Calculated properties

* short-circuited Mo(110)/Pca2_1-ZrO2(001)/Mo(110) heterostructure, 8 cation planes thick, bcc Mo strained to fit the film, abrupt single-domain model, polarization counted from cubic fluorite, with 1/2 O added for each outermost cation at its top interface, polarized toward the top interface, planes counted from the interface that the polarization points away from: r²SCAN+rVV10 (remark: not checked against measurements) local cation–anion polar displacement normal to the interface at cation plane 8 0.28 Å
* shorted MIM capacitor with a wurtzite AlN(0001) dielectric and W(110) electrodes, 8 cation planes thick, bcc W strained to fit the film, abrupt single-domain model, polarized from bottom to top, with one N vacancy in the layer of cation plane 3 from the bottom, one per 42 Å², neutral cell, planes counted from the interface that the polarization points away from: r²SCAN+rVV10 (remark: not checked against measurements) local cation–anion polar displacement normal to the interface at cation plane 8 0.66 Å
* TaN/o-Hf0.5Zr0.5O2/TaN stack in short circuit ((001)-oriented Pca2_1 film, Ta-terminated (111) electrodes), 8 cation planes thick, ordered alloy, rock-salt TaN strained to fit the film, abrupt single-domain model, polarization counted from cubic fluorite, with 1 O added for each outermost cation at its top interface, polarized toward the top interface, planes counted from the interface that the polarization points away from: r²SCAN+rVV10 (remark: not checked against measurements; an electrode reconstructed) local cation–anion polar displacement normal to the interface at cation plane 8 0.16 Å